SOGGA gives Au substituting for Pd in Pt5Pd3 (space group R-3m) (1 in 12) (remark: doubtful: it includes the strain energy of another functional's geometry) a substitution energy of 0.2 eV.
DFT (PBEsol) gives W replacing Ru in Ba3ZrRu2O9 (space group P63/mmc) (1/4 substitution) a substitution energy of -4.0 eV.
DFT (PBEsol) predicts that the Hf2Mo3Si4(010) surface (space group P21/c) (6.7 Å slab) has a surface energy of 2.5 J/m2.
rVV10 predicts that a sheet of beta-TeI (space group C2/m) (2 layers) has a hole mass (harmonic mean over directions) of 1.396 m_e.
DFT (PBEsol) predicts that a neutral Y vacancy defect (next to 2 Al and 4 S) in Y4AlS3 (space group Cmmm) (32-atom supercell, referenced to the pure elements) has a formation energy of 2.4 eV.
vdW-DF3-opt2 gives the YSeO3F(001) surface (space group P21/c) (10.6 Å slab) an electron affinity of 3.5 eV.
OFR2 predicts that a neutral Zr vacancy defect in full-Heusler ZrFe2Si (32-atom supercell, referenced to the pure elements) (remark: doubtful: it includes the strain energy of another functional's geometry) has a formation energy of 4.6 eV.
DFT (r2SCAN) gives the indium(I) sulfide(10-10) surface (space group P31m) (5.7 Å slab) an ionization energy of 4.1 eV.